First-principles data

silicon at the coincidence-lattice interface of iridium (111) with the nitrogen-terminated (0001) face of WC-type TaN, Γ = 1/1.02 atoms/nm², 16:13 interface supercell, twisted by 13.9°, TaN lattice strained 2.7% and 2.7% by r2SCAN meta-GGA (remark: not checked against measurements; an idealized interface, with no sites tried inside the TaN; the fracture surfaces are metastable) -> surface segregation energy E_seg^surf relative to substitution in bulk Ir, solute on the Ir fracture surface (negative if bound) -1.35 eV